Q: What does GGA-PBEsol give for AlN3ScY (P2/c) (at a pressure of 5 GPa)?
A: The lattice constant a is 7.694 Å, the lattice constant b is 6.287 Å, the lattice constant c is 5.483 Å, the density is 5.081 g/cm³, the mean distance to the nearest neighbour is 2.154 Å and the shortest distance from Al to its first shell of neighbours is 2.045 Å.